RPBE//rev-vdW-DF2 predicts that Ni(tmeda)(C2H5)Cl adsorbed on Al/Ni-terminated NiAl(110) (tmeda: tetramethylethylenediamine) (remark: the same calculation in rev-vdW-DF2 missed its lab check) has a formation energy (reference states: Ni(s), CH4(g), NH3(g), HCl(g), H2(g)) of 9.31 eV. HSE gives F_i defect in amorphous In-Ga-Zn oxide, cation ratio In:Ga:Zn = 2:1:3 (fluoride site at q = -1, bond lengths F–Ga 1.86 Å and F–In 2.23 Å, E_F at the CBM, referenced to ½F2) (remark: a learned potential made the glass; not checked against measurements; one site in one model) a defect formation energy, q = -1 of -3.11 eV. HISS gives molecular N2 at an interstitial site in a-Ga-Zn-O (Ga:Zn atomic ratio 2:1) (at a site beside a void where it rests at charge 0 as an N2 molecule, with N bonded to Zn at 2.32 Å, and N bonded to Zn at 2.35 Å, Zn at 2.45 Å, Fermi level at the conduction band minimum, against N2 gas) (remark: a learned potential made the glass; not checked against measurements; without dispersion; one site in one model; includes a lasting rearrangement of the glass) a defect formation energy, q = 0 of 1.31 eV. r²SCAN gives an O vacancy near the interface of amorphous SiO2 on amorphous InGaZnO4 (model 2) (1.2 Å into the amorphous InGaZnO4 from interface 1, at a site bonded to 1 In + 2 Zn, Fermi level at the VBM of amorphous InGaZnO4, against O2 molecules) (remark: one site in one model; the defect moves or rebonds away from this site; a nearby site is lower; not converged with the cell's size; a lower structure may be missing; not checked against measurements) a formation energy (q = +2) of 0.74 eV. DD-PBE0 gives O_i defect in amorphous In-Ga oxide, cation ratio In:Ga = 1:2 (local structure when q = 0: peroxide unit, one O bound to Ga/In at 1.83/2.26 Å, the other to In/In at 2.14/2.45 Å, E_C − E_F = 0, energy referred to ½O2) (remark: a learned potential made the glass; not checked against measurements, and a related check on crystals missed; one site in one model; includes a lasting rearrangement of the glass) a defect formation energy, q = -2 of -2.26 eV. HSE gives an O vacancy near the interface of Hf0.5Zr0.5O2/SiO2 on the Si(001) substrate (1.8 Å into the amorphous Hf0.5Zr0.5O2 from interface 3, the second interface of SiO2 with Hf0.5Zr0.5O2, at a site bonded to 1 Hf + 1 Si, Fermi level at the VBM of Si, against O2 molecules) (remark: one site in one model; not checked against measurements) a formation energy (q = 0) of 5.35 eV. HISS predicts that V_N near the interface of coherently strained Al0.25Ga0.75N on GaN(0001) (0.9 Å into the GaN from interface 2, the N face, (000-1), of GaN against Al0.25Ga0.75N, at a site bonded to 1 Al + 3 Ga, Fermi level at the VBM of GaN, against N2 molecules) (remark: one site in one model; not checked against measurements) has a formation energy (q = +3) of -0.45 eV, a formation energy (q = +2) of 0.58 eV, a formation energy (q = +1) of 1.45 eV, a formation energy (q = 0) of 5.14 eV and a formation energy (q = -1) of 8.99 eV. HSE06 (relaxed in HSE06) predicts that H_O in a-InZnO (In:Zn = 1:5) (mean over sites, E_F = E_CBM, vs. ½O2 and ½H2) (remark: a learned potential made the glass; not checked against measurements) has a defect formation energy, q = +1 of 2.83 eV.